DFT (r2SCAN) predicts that Zr3Zn4In2 (space group C2/m) has a lattice constant a of 10.13 Å, a cell parameter along the b axis of 4.452 Å, a c-axis length of 8.373 Å, a density of 7.563 g cm⁻³, an average distance from each atom to its closest neighbor of 2.658 Å and an angle between the a and c axes of the conventional cell of 117.2 °.

DFT (r2SCAN) predicts that substitutional Ga on the In site in La-In compound La7In (space group No. 225) (1/4 substitution) has a lattice constant a of 10.26 Å, an average distance from the dopant site to its 12 nearest neighbors of 3.510 Å and a relative change in volume per atom of -1.005 %.

DFT (r2SCAN) gives substitutional S on the P site in As1 P1 Ru1 (space group No. 10) (12.5% S substitution) a lattice constant a of 5.264 Å, a cell parameter along the b axis of 2.982 Å, a c-axis length of 6.048 Å, an average distance from the dopant site to its 4 nearest neighbors of 2.443 Å and a relative change in volume per atom of 0.574 %.

DFT (r2SCAN) predicts that the Sc-V-Ru compound ScV3Ru4 (space group No. 123) has a lattice constant a of 4.283 Å and a c-axis length of 6.082 Å.

DFT (r2SCAN) gives substitutional Br on the Te site in hafnium telluride (Hf5Te4) (space group No. 87) (1/12 substitution) a lattice constant a of 10.72 Å, a c-axis length of 3.750 Å, an average distance from the dopant site to its 6 nearest neighbors of 2.888 Å and a relative change in volume per atom of -0.983 %.

DFT (r2SCAN) predicts that O substituting for N (3-fold site) in Zr3N4 (space group R-3m) (1 in 28) has a lattice constant a of 3.434 Å, a c-axis length of 25.39 Å, an average distance from the dopant site to its 3 nearest neighbors of 2.396 Å and a relative change in volume per atom of 0.183 %.

DFT (r2SCAN) gives Hf3 In2 Pd1 Pt2 Zn1 (space group No. 8) a lattice constant a of 7.437 Å, a cell parameter along the b axis of 12.95 Å and a c-axis length of 3.434 Å.

hybrid DFT (HSE06) predicts that substitutional Hg on the Zn site in zinc gold fluoride (ZnAu2F8) (space group No. 14) (1/4 substitution) has a lattice constant a of 5.664 Å, a cell parameter along the b axis of 5.834 Å, a c-axis length of 11.25 Å, an average distance from the dopant site to its 6 nearest neighbors of 2.313 Å and a relative change in volume per atom of 2.277 %.